Computed values

Calculations on CuNi [P-6m2] (under an applied pressure of 2.5 GPa) with r2SCAN meta-GGA (remark: doubtful) yield a density of states within about 0.2 eV of the Fermi level of 0.783 states/eV per atom, a spin polarisation near the Fermi level of -50.86 % and a largest spin moment on one atom of 0.386 μB.
Calculations on a two-dimensional structure of NbZrS2Te2 with r2SCAN meta-GGA yield a density of states within about 0.2 eV of the Fermi level of 0.562 states/eV per atom.
Calculations on Pt3NiGeSi3 [Pm] with optB88-vdW yield a density of states within about 0.2 eV of the Fermi level of 0.295 states/eV per atom.
With AM05, we obtain for nickel trialuminide (NiAl3) [R-3m] a density of states within about 0.2 eV of the Fermi level of 0.310 states/eV per atom and a mean Fermi velocity of 6.950 10⁵ m/s.
With revPBE, we obtain for Ge3Si2C [P3m1] (-1.5% biaxial strain in the (0001) plane, other dimensions held) a density of states within about 0.2 eV of the Fermi level of 0.089 states/eV per atom.
With LDA (VWN), we obtain for Co3NiGeSi3 [Pm] a density of states within about 0.2 eV of the Fermi level of 0.412 states/eV per atom.
Calculations on Li4Ag2ZnGe [R3m] (+1.5% uniaxial strain along [0001]) with DFT (PBEsol) yield a density of states within about 0.2 eV of the Fermi level of 0.264 states/eV per atom, an energy relative to the unstrained cell of 0.900 meV/atom and a uniaxial stress, positive in tension of 1.474 GPa.
Calculations on Hf2ZrAl [Pmm2] (under biaxial strain of +0.8% in the (010) plane) with r2SCAN meta-GGA yield a density of states within about 0.2 eV of the Fermi level of 0.786 states/eV per atom and a mean Fermi velocity of 2.897 10⁵ m/s.
Calculations on HfTi3C3N [R3m] (-1.5% biaxial strain in the (0001) plane) with LAK yield a density of states within about 0.2 eV of the Fermi level of 0.164 states/eV per atom.
With r2SCAN meta-GGA, we obtain for TiTaSi4 [F222] (under uniaxial strain of +3% in the [100] direction) a density of states within about 0.2 eV of the Fermi level of 0.237 states/eV per atom, an energy relative to the unstrained cell of 13.63 meV/atom and a uniaxial stress, positive in tension of 9.920 GPa.
With DFT-LDA, we obtain for LiPt2Sn [P6_3/mmc] (under biaxial strain of -0.75% in the (0001) plane) (remark: doubtful) a density of states within about 0.2 eV of the Fermi level of 0.378 states/eV per atom.
With PBE+SOC, we obtain for rock-salt YBi [Fm-3m] a density of states within about 0.2 eV of the Fermi level of 0.184 states/eV per atom and a mean Fermi velocity of 6.881 10⁵ m/s.
Calculations on HgSnSe2 [R-3m] (with the lattice vectors of PbSnSe2) with revTPSS yield a density of states within about 0.2 eV of the Fermi level of 0.415 states/eV per atom and a mean Fermi velocity of 5.295 10⁵ m/s.
Calculations on Zr4CdGeC2 [P-6m2] (with the lattice vectors of Zr4ZnGeC2) with DFT (PBEsol) yield a density of states within about 0.2 eV of the Fermi level of 0.512 states/eV per atom.
Calculations on Cd3Al [I4/mmm] (under an applied pressure of 8 GPa) with DFT (PBEsol) yield a density of states within about 0.2 eV of the Fermi level of 0.323 states/eV per atom and a mean Fermi velocity of 14.20 10⁵ m/s.
With DFT (PBEsol), we obtain for ScNiO3 [R3] (remark: doubtful: the cells may be in different spin or electronic states, so their differences needn't come from the stated change) a density of states within about 0.2 eV of the Fermi level of 0.856 states/eV per atom, a spin polarisation near the Fermi level of -3.02 % and a largest spin moment on one atom of 0.737 μB.